Computed values

When the reaction Ru(Me-amd)2(CO)2* + O* → Ru(CH3NC(CH2)NCH3)(Me-amd)(CO)2* + OH* on Ru(10-11) (Me-amd: N,N'-dimethylacetamidinate) is calculated with RPBE//rev-vdW-DF2 (remark: the barrier may be too low, as DFT didn't follow the whole path), the ΔE‡ from the separately adsorbed reactants is 1.04 eV.
When the reaction CH₃C(CH)N* + O* → CH₂C(CH)N* + OH* on the Mo(111) surface is calculated with rev-vdW-DF2 (remark: this method missed its lab check), the ΔE‡ from the separately adsorbed reactants is 1.16 eV.
We ran rev-vdW-DF2 on the reaction CH₂CHO* + O* → CH₂CO* + OH* on the Ir(111) surface (remark: this method missed its lab check; a lower path, on which other bonds change too, may exist) and found that its ΔE‡ from the separately adsorbed reactants is 1.36 eV.